Task: estimate the r²SCAN with HSE06 band edges result for a gold interstitial (Auᵢ) in HfZrO₄ [Cmmm] (best-case growth conditions for incorporation, μ_Au = 0 eV with the elemental standard state as zero) (remark: a lower state may be missing; an unsure finite-size correction; not checked against measurements).
Answer: formation energy in the +5 charge state with the Fermi level at the valence band maximum -3.09 eV and formation energy in the +4 charge state with the Fermi level at the valence band maximum -2.30 eV

Q: What does r²SCAN give for cubic InAs [F4̄3m] (sheared along [112̄] on the (111) plane with hydrostatic pressure held at 8 GPa, remaining stresses relaxed, stress and strain referenced to the hydrostatically compressed crystal) (remark: on a k-mesh that may miss the band edges)?
A: The calculated bandgap under a shear strain of 17.5% is 0.24 eV, the calculated bandgap under a shear strain of 21% is 0.22 eV, the calculated bandgap under a shear strain of 24.5% is 0.14 eV, the calculated bandgap under a shear strain of 26.2% is 0.04 eV, the calculated bandgap under a shear strain of 28% is 0.00 eV and the calculated bandgap under a shear strain of 31.5% is 0.00 eV.